We ran r2SCAN+rVV10 on C_N at the 180° (21-30) domain wall in wurtzite AlN (IDB* with kinks every 2½ cells, wall stepping by motion of these kinks, -2% biaxial strain perpendicular to the polar axis, charge state -1, one defect per 81 Å² of wall area) and found that its min. C bond length (most stable DW site) is 1.85 Å, its q_Bader(C) at the most stable domain-wall site is -3.11 e, its shortest carbon bond in the energetically preferred domain is 1.86 Å and its net Bader charge of C in the lower-energy domain is -3.09 e.